Formula, Space group, Case, Functional, Remark, Result
m-zirconium dioxide, -, "Mn-on-Zr substitution, charge -1, spin 2, about C1 symmetry, nucleus: Zr with 7 O at 2.06 to 2.31 Å, 3.3 Å from the atom with the most spin", DD-PBE0 on HSE06 geometries, not checked against measurements, quadrupolar coupling constant of ⁹¹Zr -27.7 MHz
HfZrO4, Pc, "La on Hf's site next to Si on Hf's site, polar orthorhombic phase, Hf and Zr in alternate (001) planes, charge 0, spin 1/2, about C1 symmetry, nucleus: Zr with 7 O at 2.06 to 2.33 Å, 2.17 Å from the atom with the most spin", r2SCAN on HSE06 geometries, "a lower, rearranged state exists", quadrupolar coupling constant of ⁹¹Zr 33.4 MHz; Voronoi spin population of the atom 0.002 electrons
monoclinic HfO2, P21/c, "N on O's site next to Zr on Hf's site, charge +2, spin 1/2, on the O site with 3 Hf at a mean 2.08 Å, about C1 symmetry, nucleus: Zr with 6 O at 2.04 to 2.28 Å and 1 N at 2.15 Å, part of the defect, 2.15 Å from the atom with the most spin", HSE06, -, quadrupolar coupling constant of ⁹¹Zr 44.7 MHz; η_EFG 0.70; Voronoi spin population of the atom -0.006 electrons; PAW-sphere s spin population of the atom -0.002 electrons; d-orbital spin population in the atom's PAW sphere -0.008 electrons
ZrSiO4, I41/amd, "vacancy of O, charge +1, spin 1/2, about Cs symmetry, nucleus: Zr with 8 O at 2.11 to 2.29 Å, 3.66 Å from the atom with the most spin", PBEsol on HSE06 geometries, this charge is never the stable one, quadrupolar coupling constant of ⁹¹Zr 22.6 MHz; Voronoi spin population of the atom 0.012 electrons